{"compound": "InGaSSe", "space_group": "R3m", "system": "sheet, 3 layers", "method": "r2SCAN+D3(BJ)", "conduction-band effective mass [mₑ]": 0.18}
{"compound": "ordered Mg0.5Cd0.5Te (11-20)", "space_group": "R3m", "system": "d_slab = 13.9 Å", "method": "PBE+D3", "remark": "doubtful: it includes the strain energy of another functional's geometry", "surface energy σ [J/m2]": 0.39}
{"compound": "Ti2Ta2NbVSi12", "space_group": "C2", "method": "r2SCAN", "mean atomic volume [Å^3/atom]": 14.0}
{"compound": "MoTiC", "space_group": "I-4m2", "method": "PBE", "lattice parameter a [Å]": 4.267, "c lattice constant [Å]": 8.578, "density ρ [g/cm^3]": 6.628, "mean nearest-neighbour (NN) spacing [Å]": 2.047, "shortest interatomic contact [Å]": 2.002}
{"compound": "NbHfN2", "space_group": "P-3m1", "system": "W_Nb center, site fraction 1/8", "method": "LDA", "electronic density of states near the Fermi level (within about 0.4 eV) [states/eV per atom]": 0.259}
{"compound": "D03 GaMn3", "method": "LDA", "remark": "not the ground state; doubtful: the cells may be in different spin or electronic states, so their differences needn't come from the stated change", "electronic density of states near the Fermi level (within about 0.2 eV) [states/eV per atom]": 1.766}
{"compound": "Sn2VS6", "space_group": "C2/m", "method": "r2SCAN+rVV10", "magnetic moment per atom [μ_B/atom]": 0.11}
{"compound": "GaAl3In2N6", "space_group": "Cm", "method": "PBEsol+D3(BJ)", "E_f [eV/atom]": -1.01}
{"compound": "GaInO3 II (10-10)", "system": "d_slab = 8.6 Å", "method": "PBEsol", "IP [eV]": 6.17}
{"compound": "L12 Fe3Ni", "space_group": "Pm-3m", "system": "(111) surface, 4.1 Å film", "method": "PBEsol", "electronic density of states near the Fermi level (within about 0.2 eV) [states/eV per atom]": 1.182, "spin polarisation near the Fermi level [%]": -74.04, "maximum atom-resolved spin moment [Bohr magnetons]": 2.764}
{"compound": "Nb2YLaO8", "space_group": "C2", "system": "H_O center (site 1 of 4), doped with 6.25% hydrogen", "method": "PBEsol", "remark": "doubtful", "theoretical HOMO-LUMO gap [eV]": 0.320}
{"compound": "AgP2 (0 0 1)", "space_group": "P2_1/c", "system": "d_slab = 7.2 Å", "method": "PET-OMat-S (machine-learned potential)", "surface energy σ [J/m2]": 0.87}